Calculated properties

Compound  Space group  System  Theory  Remark  Result
AlMe3 adsorbed on hydroxylated wurtzite ZnO(10-10), with 3.0 terminal OH, 3.0 bridging OH and 3.0 H2O per nm²  -  molecularly adsorbed at 0.75 per nm²  r²SCAN+rVV10  not checked against measurements; a bond of the surface opens  E(adsorbate/surface) − E(surface) − ½E(Al2Me6) -1.07 eV
beryllium–niobium neutral-atom pair in isolation  -  b = 0 trajectory on the lowest electronic state found, as a function of relative translational energy  scalar-relativistic Hartree-Fock  not checked against measurements  closest-approach distance at 1000 eV 0.3519 Å; closest-approach distance at 3000 eV 0.2086 Å
aqueous cleavage of the Si-Cl bond of Si(OSiH3)2(OH)-Cl (a cluster model of SiO2 with leftover Cl) by water (helped by HF)  -  plus 3 explicit H2O, etchant conc. 1 M, proceeding associatively  PBE0-D3(BJ)/SMD//B3LYP-D4  this method missed its lab check  free energy of the pre-reaction complex with respect to the isolated reactants at 25 °C 21.7 kJ mol⁻¹; activation free energy ΔG‡ from the isolated reactants to TS1 at 25 °C (H transfer with formation of the Si-O bond) 51.6 kJ mol⁻¹; ΔG_IM relative to the sum of the isolated reactants (adduct intermediate, T = 25 °C) 39.2 kJ mol⁻¹; ΔG_TS2 (Si-Cl breaking + H transfer, T = 25 °C, relative to the free reactants) 46.3 kJ mol⁻¹; free energy of the product complex with respect to the isolated reactants at 25 °C -18.7 kJ mol⁻¹
gaseous RuF2Cl⁻  -  quintet, anion of: chlorodifluororuthenium  B2GP-PLYP-D3(BJ)//ωB97X-D3(BJ)  -  ΔE(quintet → triplet) excluding zero-point energy 0.35 eV
Cu atom inserted into amorphous ZrO2  -  q = +2, cell-to-cell mean  PBEsol on r²SCAN geometries  not checked against measurements; a learned potential made the glass  migration barrier over 10 Å from the lowest-energy site 2.37 eV
the second transition state in the aqueous cleavage of the Si-O bond of Si(OSiH3)2Cl-OSiH3 (a cluster model of SiO2) by water (helped by H3PO4)  -  3 further explicit waters, etchant at 1 mol/L, associative path; at this point: H transfer  ωB97M-V/SMD//B3LYP-D4  -  Wiberg bond order between the central Si and the leaving O 0.61; intrinsic atomic orbital (IAO) charge on the Si center 1.73 e; IAO partial charge of the leaving oxygen atom -1.02 e
monoclinic HfO2  P21/c  point defect Zr_Hf, charge -1, spin 1/2, about C1 symmetry, nucleus: Hf with 7 O at 2.05 to 2.25 Å, 5.77 Å from the atom with the most spin  r²SCAN on HSE06 geometries  hardly checked against measurements for such a metal; the orbital term is left out, and may be large; the isotropic part lacks core polarization  isotropic hyperfine coupling constant of ¹⁷⁷Hf 8.43 MHz; ¹⁷⁷Hf anisotropic hyperfine parameter b (A∥ = a + 2b) -0.25 MHz
monoclinic (P21/c) Hf0.5Zr0.5O2 with Se on 3.12% of the anion sites  -  unstressed, disorder represented by a single Hf16Zr16O62Se2 quasirandom cell  r²SCAN+rVV10  -  Bader charge of Hf (average) 2.71 e; Bader charge of Zr (average) 2.65 e; Bader charge of O (average) -1.35 e; Bader charge of Se (average) -1.03 e
amorphous Al2O3 with 7.2 OH per nm²  -  -  r²SCAN+rVV10  one small patch, and a learned potential made the glass; the surface is metastable, as it has a lower form; a thin slab's edges, which may be those of its other face  valence band edge position vs. vacuum -6.72 eV; CBM energy relative to vacuum -2.13 eV
gas-phase electron-impact dissociative ionization e + ZnH(NiPr2) → ZnH⁺ + NiPr2 + 2e  -  -  B2GP-PLYP-D3(BJ)//ωB97X-D3(BJ)  not checked against measurements  0 K thermochemical threshold energy 11.03 eV
Ge–Si bond cleavage in GeH(SiH3)F-SiH3 (a cluster model of SiGe) by F⁻ in aqueous solution  -  plus 3 explicit H2O, etchant conc. 1 M, proceeding associatively  ωB97M-V/SMD//B3LYP-D4  this method missed its lab check; no saddle was found, so a constrained structure stands in for it  electronic energy of the second transition state relative to the separated reactants (Ge-O forms and Ge-Si breaks) 75.2 kJ/mol
strontium–tin neutral-atom pair in isolation  -  lowest electronic state found, relative to the separated-atom limit  scalar-relativistic LDA  not checked against measurements  E_int at R = 1.3 Å 70.30 eV; E_int at R = 1.4 Å 48.27 eV; E_int at R = 1.5 Å 33.12 eV; E_int at R = 1.6 Å 22.69 eV; E_int at R = 1.8 Å 10.52 eV; E_int at R = 2 Å 4.694 eV
ZrO2  P42/nmc  Ni on Zr's site  G₀W₀@r²SCAN + r²SCAN relaxation energies  less sure for a partly filled d or f shell; a charge may not be stable; the host's gap may be too narrow; not converged with the cell's size; not checked against measurements  E(+5/+4) - E_VBM 0.69 eV
(111) surface of iridium with 25% of its fcc hollows occupied by oxygen in a 2×2 superstructure  -  S atom (bonded to H and C, and to Ir of the surface) of intact adsorbed EtSH, θ = 0.98 nm⁻²  RPBE ΔSCF on r²SCAN+rVV10 geometries  not checked against measurements  core-level S 2p3/2 binding-energy shift (relative to S bonded to H and C in gaseous EtSH, after adding the adsorbate-free surface's work function) -0.17 eV
the aqueous cleavage of the Hf-O bond of HfF3-OSi(OH)3 (a cluster model of a silicate of Hf) by H3PO4  -  3 further explicit waters, etchant at 1 mol/L, a path on which the metal first binds the new group  LC-ωPBE-D3(BJ)/SMD//B3LYP-D4  this method missed its lab check; in ωB97M-V/SMD it lies below a neighboring minimum, so is no barrier from that side; includes the metal's uptake of water; the metal may hold too few waters; forms with a further bridge, which can be much lower, were left out  G_rel of the 2nd TS (H transfer, 25 °C, reference: reactants at infinite separation) -52.0 kJ mol⁻¹
amorphous InGaZnO4 quenched at 3 K/ps  -  O atom (of a hydroxyl; neighbours In at 2.19 Å (which has 6 O), In at 2.21 Å (6 O), In at 2.26 Å (6 O); H at 1.021 Å; 1.02 Å from the defect) at interstitial H (charge +1; as a hydroxyl; nearest metals Ga at 2.5 Å, Ga at 2.6 Å, In at 2.6 Å, In at 2.7 Å and In at 2.7 Å)  HSE06 on r²SCAN geometries  such values missed their lab check; a learned potential made the glass  nuclear quadrupole coupling constant C_Q of ¹⁷O -2.72 MHz; asymmetry parameter of the nuclear quadrupole interaction 0.16
the gas-phase ion-pair formation e⁻ + ZrCl4(OMe2) → ZrCl3(OMe2)⁺ + Cl⁻ + e⁻  -  -  PBE0-D3(BJ)//ωB97X-D3(BJ)  not checked against measurements  0 K thermochemical threshold energy 7.09 eV
gaseous Sb(OMe)3  -  name: trimethoxoantimony  B2GP-PLYP-D3(BJ)//ωB97X-D3(BJ)  not checked against measurements  vertical ionization energy 9.92 eV; adiabatic ionisation potential (AIP) 9.19 eV; electron affinity (adiabatic) 0.16 eV; anion VDE 1.91 eV
amorphous Si3N4 with surface densities of 4.3 NH2 and 4.3 NH per nm²  -  reaction [C5H8O2]H* + RuO4 → [C5H8O2]ORuO2(OH)* at a full inhibitor layer of pivalic acid (bound by tBuCOOH + NH2* → C5H9O2* + NH3; 3.4 per nm²), 1.16 nm² supercell, gas pressure 10 Pa  transition-state theory on optB88-vdW//r²SCAN+rVV10  not checked against measurements; an unconfirmed saddle; its edge-sharing tetrahedra may be unusually reactive; its electronic state is in doubt; one patch of a glass that a learned potential made; the slab has a lower form; with estimated vibrations  Arrhenius activation energy E_a with the adsorbed state as initial state, T = 250 °C 1.20 eV; log10(k/s⁻¹) from the adsorbed state at 250 °C 0.6
4H-SiC (P63mc) with a substitutional In concentration of 1.3×10²¹/cm³ (2.78% of Si lattice sites)  -  periodic array of neutral dopants, site beside 4 C (hexagonal), at the undoped r2SCAN lattice, a competing form, moved to the site beside 4 C (quasi-cubic), site symmetry 3m  r2SCAN  not checked against measurements  total-energy difference from the preferred dopant configuration with site point group 3m 0.04 eV; average In nearest-neighbor distance 2.122 Å; length of the shortest bond to indium 2.102 Å; maximum In–ligand bond length 2.128 Å; shift of In away from its nominal lattice site 0.03 Å; total magnetization per dopant atom 0.76 μB
sphalerite-type GaN with Dy occupying 16.7% of the cation sublattice  -  unstressed, disorder represented by a single Ga40Dy8N48 quasirandom cell  LDA  not checked against measurements  energy relative to the wurtzite phase 40.3 meV per formula unit
wurtzite AlN with Mg on 8.33% of the cation sites and Ti on 8.33% of the cation sites  -  (0001) film at -1% biaxial strain, one quasi-random Al40Mg4Ti4N48 cell  LDA  not checked against measurements  cell parameter a 3.100 Å; c-axis length 4.980 Å
a-SiO2 (4.1 OH/nm²)  -  reaction aniline → NHPh* + H* (by N-H scission, opening one of the surface's Si-O bonds), 1.45 nm² supercell, gas pressure 10 Pa  transition-state theory on r²SCAN+rVV10  this method missed its lab check on sticking probabilities; one patch of a glass that a learned potential made; the slab has a lower form; with estimated vibrations  log10 of the first-order pre-exponential factor for reaction of the adsorbed species in s⁻¹ at 250 °C 11.7; log10(k/s⁻¹) from the adsorbed state at 250 °C -5.8
gaseous RuH2Cl2⁺  -  quartet, rearranged, cation of: dichlorodihydridoruthenium  ωB97X-D3(BJ)  -  q_Hirshfeld(Ru) 0.64 e; lowest Hirshfeld (stockholder) charge at any one hydrogen centre 0.00 e; maximum Hirshfeld partial charge among the H atoms 0.20 e; lowest Hirshfeld (stockholder) charge at any one chlorine centre 0.01 e; maximum Hirshfeld partial charge among the Cl atoms 0.14 e; net Hirshfeld spin population at the Ru site 2.54
interstitial hydrogen in amorphous indium gallium zinc oxide (In:Ga:Zn = 5:1:6)  -  -  HISS  a learned potential made the glass; not checked against measurements; some of its traps are shallow in r2SCAN, and may ionise in a larger cell  standard deviation among sites of the energy of the hydroxyl form with two neighbouring trapped electrons minus that of the hydride form in the -1 charge state 0.44 eV
gaseous Mo(EtCp)(CO)(NO)  -  name: carbonyl(ethylcyclopentadienyl)(nitrosyl)molybdenum  ωB97X-D3(BJ)  -  E_ZPE 4.324 eV
gas-phase dissociative ionization e⁻ + TiF4(py) → TiF4⁺ + pyridine + 2 e⁻  -  py: pyridine  PBE0-D3(BJ)//ωB97X-D3(BJ)  not checked against measurements  0 K thermochemical threshold energy 15.13 eV
sublimation Hf2(dmap)2(OiPr)6(s) → Hf2(dmap)2(OiPr)6(g)  -  molecular crystal (hypothetical), prototype: Zr analogue, space group: P-1, f.u. per primitive cell: 2, disorder: approximated by an ordered model  r²SCAN-D4//rev-vdW-DF2  the same calculation in rev-vdW-DF2 missed its lab check on differences between like compounds  energy of sublimation in the static-lattice approximation 139.8 kJ mol⁻¹; latent heat of sublimation at 298 K, estimated by subtracting 2RT from the static energy 134.9 kJ mol⁻¹; DFT-D4 dispersion term in the electronic sublimation energy 104.2 kJ mol⁻¹
amorphous 4:2:3 indium-gallium-zinc oxide  -  O atom (bonded to 2 In, 1 Ga and 1 Zn; 2.72 Å from the defect) at an O vacancy holding two H (charge 0; as two H on metals; the missing O was bonded to 3 In and 1 Zn; nearest metals Zn at 2.1 Å, In at 2.2 Å, In at 2.3 Å, In at 2.5 Å and Zn at 3.1 Å)  r2SCAN  not checked against measurements; a learned potential made the glass; with the core hole its sign may differ  initial-state O 1s core-level shift (CLS) from the mean O binding energy in the defect-free film 0.05 eV; initial-state O 1s core-level binding energy shift relative to the same atom in the defect-free structure 0.16 eV
the reaction Ru(C2H5)* → Ru* + C2H5* on Ru(10-15)  -  -  RPBE//rev-vdW-DF2  this method puts whole depositions too far uphill  reaction energy relative to isolated adsorbed species, without coadsorbate interactions 0.05 eV
gas-phase dissociative electron attachment e⁻ + Ga(NMe2)3 → Ga(NMe2)2 + NMe2⁻  -  -  PBE0-D3(BJ)//ωB97X-D3(BJ)  not checked against measurements  0 K thermochemical threshold energy 2.60 eV
amorphous 3:1:2 indium-gallium-zinc oxide  -  O atom (bonded to 1 In and 2 Zn; 3.89 Å from the defect) at interstitial H (charge -1; as a hydroxyl; nearest metals Zn at 2.5 Å, Ga at 2.6 Å, Zn at 2.6 Å, Zn at 2.6 Å and In at 2.7 Å)  r2SCAN  not checked against measurements; a learned potential made the glass; it may ionize in a larger cell; metals trap two of the electrons, and in HSE06 such forms are almost never as stable as charge +1; includes a lasting rearrangement of the glass; without the cell's charged background, about 0.2 eV higher per unit of positive charge; with the core hole its sign may differ  initial-state O 1s core-level shift (CLS) from the mean O binding energy in the defect-free film -0.61 eV; initial-state O 1s core-level binding energy shift relative to the same atom in the defect-free structure 0.04 eV